{"compound": "gaseous GaMe2(OtBu)", "system": "name: (tert-butoxo)dimethylgallium", "method": "B2GP-PLYP-D3(BJ)//ωB97X-D3(BJ)", "remark": "not checked against measurements; the ion is at best metastable", "adiabatic electron affinity [eV]": -0.02, "anion vertical electron detachment energy (VEDE) [eV]": 0.96}
{"compound": "aluminum at the coincidence-lattice interface of molybdenum (110) with the titanium-terminated (111) face of TiN", "system": "one solute atom per 0.98 nm², matched at 14:13 surface cells, rotated by 0.8°, TiN strained by 0.2% and -2.7%", "method": "DFT (r2SCAN)", "remark": "not checked against measurements; an idealized interface, with no sites tried inside the TiN", "surface segregation energy, substitutional solute in bulk Mo to the Mo fracture surface, negative if bound [eV]": -0.78}
{"compound": "reaction Mo(s) + O2(g) → MoO2(s)", "method": "rev-vdW-DF2", "remark": "not checked against measurements", "reaction energy without zero-point or thermal corrections [eV]": -6.27, "ΔG_rxn (200 °C, each gas at 1 bar) [eV]": -5.32, "ΔG_rxn (300 °C, each gas at 1 bar) [eV]": -5.13, "ΔG_rxn (400 °C, each gas at 1 bar) [eV]": -4.94}
{"compound": "sphalerite-type Al0.67Sc0.33N with 2.08% Ca occupancy of the cation sites and 2.08% O occupancy of the anion sites", "system": "stress-free, one quasi-random Al31Sc16CaN47O cell", "method": "r2SCAN+rVV10", "volume per cation site [Å^3]": 23.49}
{"compound": "a-Ga2O3", "system": "one H2O molecule, at one cell's lowest site, centred 2.24 Å from the nearest atom of the undisturbed glass, closest contact H to O 1.45 Å, at rest", "method": "r2SCAN+rVV10", "remark": "a learned potential made the glass; bonds of the glass change; for the intact gas, which may also react with the glass; a lower site may be missing", "7th highest harmonic vibrational wavenumber of the guest in the rigid glass [1/cm]": 530, "8th highest harmonic vibrational wavenumber of the guest in the rigid glass [1/cm]": 430, "9th highest harmonic vibrational wavenumber of the guest in the rigid glass [1/cm]": 230}
{"compound": "InP (indium phosphide)", "system": "Rh-for-In substitution (RhIn)", "method": "r2SCAN+rVV10", "remark": "this charge state isn't settled", "Bader charge on Rh for defect charge state q = 0 [e]": 0.00, "Bader charge on Rh for defect charge state q = -1 [e]": -0.05}
{"compound": "CuAl2", "space_group": "I4/mcm", "system": "Ru on Al's site, rich limits set by the pure elements or spontaneous vacancies, ignoring other compounds", "method": "DFT (r2SCAN)", "remark": "not checked against measurements", "Ru impurity formation energy in the Cu-rich limit, referenced to bulk Ru [eV]": -0.27, "Ru impurity formation energy in the Al-rich limit, referenced to bulk Ru [eV]": -0.03}
{"compound": "Ge(100) (2×1) reconstructed surface with every dimer atom capped by one H", "system": "reaction SiH4 → SiH3* + H*, 1.28 nm² cell, gas at 10 Pa", "method": "transition-state theory on r2SCAN+rVV10", "remark": "this method missed its lab check on sticking probabilities; the product can fall back, so it assumes a further step that takes 1 s; with estimated vibrations", "log10 of the net rate per site in s⁻¹ at 150 °C, for this reaction in the absence of competing ones": -18.3, "log10 of the net rate per site in s⁻¹ at 250 °C, for this reaction in the absence of competing ones": -14.2, "log10 of the net rate per site in s⁻¹ at 350 °C, for this reaction in the absence of competing ones": -11.4, "log10 of the net rate per site in s⁻¹ at 450 °C, for this reaction in the absence of competing ones": -9.9}